Simulation summary

compound; system; theory; remark; Ru 3d5/2 chemical shift referenced to the substrate's own Ru 3d5/2 line [eV]
clean RuAl(110) slab; "surface Ru atom (bonded to 6 Al and 4 Ru, and to C of the adsorbate; 0.1 Å above the adsorbate-free surface's top heavy atom; Ru-Al 2.54 to 2.64 Å, Ru-Ru 2.92 to 3.11 Å, Ru-adsorbate C 2.29 Å) beside reacted W(CO)6 (split into C4O4W (on Al and Ru) and 2 × CO (on Ru)), coverage 1.00 per nm²"; PBEsol ΔSCF on r²SCAN+rVV10 geometries; "its lab check passed, but had no case like this; other products may be lower"; -0.07